* a-InGaZnO4 obtained at a quenching rate of 3 K ps⁻¹, O atom (bonded to 1 In, 1 Ga and 2 Zn at 1.88 to 2.27 Å), defect-free, quenched sample 8: LAK on r²SCAN geometries (remark: such values missed their lab check; a learned potential made the glass; the sign means little, as η is near 1) NQCC C_Q for ¹⁷O 3.58 MHz